With DFT (LDA), we obtain for Mn$_2$NiGaN (space group P4/mmm, No. 123) (shear strain of +1.8% between the [001] and [100] directions) a net magnetization of 0.6 Bohr magnetons per atom. With DFT (r2SCAN), we obtain for VNiSi (space group F-43m) a net magnetization of 0.3 Bohr magnetons per atom. Calculations on Nb₃Mn₃YGe₆ (space group #183) (biaxial ε_∥ = +1.6%, (0001) plane) with DFT (PBEsol) yield a net magnetization of 0.5 Bohr magnetons per atom. Calculations on NdGa$_3$ (space group Pm$\bar{3}$m, No. 221) (-1.6% (001) biaxial strain) with DFT (PBEsol) yield a net magnetization of 0.0 Bohr magnetons per atom.